* Mg5Y(10-10) slab (R32, No. 155), film thickness 4.8 Å: vdW-DF-C09 N(E) within ~0.2 eV of E_F 0.808 states/eV per atom
* NiTa2F12 (P-1), sheet, 2 layers: HSE03 theoretical band gap 6.02 eV
* φ-AgIn2 (I4/mcm): PBEsol+SOC N(E) within ~0.4 eV of E_F 0.387 states/eV per atom
* YAlNb2O8 (C2): SevenNet-0 (machine-learned potential) K_0 169 GPa
* wurtzite AsGa, Bi-on-Ga substitution, 1 out of 18: r2SCAN+rVV10 (remark: doubtful: it includes the strain energy of another functional's geometry) ΔE_sub 2.42 eV
* Al8Co4Ir3Rh (P4/mmm, No. 123): r2SCAN (remark: doubtful) formation energy from the elements -0.84 eV/atom
* HfN4Sc5(100) slab (C2/m, No. 12), film thickness 20.2 Å: r2SCAN average nearest-neighbor distance ⟨d_NN⟩ 2.211 Å, slab thickness between the outermost nuclei 18.07 Å, shortest interatomic contact 2.177 Å
* CuPt2S4 (P2/m, No. 10), Ag-on-Cu substitution, x_Ag = 25%: HSEsol (remark: doubtful: differences from other cells or methods may come from unequal k-meshes, smearings or other settings) theoretical largest E_g near the Fermi energy 0.967 eV, theoretical HOMO-LUMO gap 0.967 eV
* BiRuSb(010) slab (P21/c, No. 14), film thickness 13.6 Å: HSE12s VBM depth below vacuum 4.75 eV
* In3MgSc4 (Pmma, No. 51), neutral missing In atom (site 3 of 3), relative to the pure elements, supercell of 32 atoms: MS1 (remark: doubtful: it includes the strain energy of another functional's geometry) ΔE_f 2.11 eV
* D019 Ir3W: HSE06 formation energy from the elements -0.42 eV/atom
* BiNO5Sr (P1, No. 1), Sn-on-Bi substitution, 1 out of 4: r2SCAN+D3(BJ)-ATM total spin magnetic moment of the cell 1 μB, maximum spin magnetic moment on a single atom 0.137 μB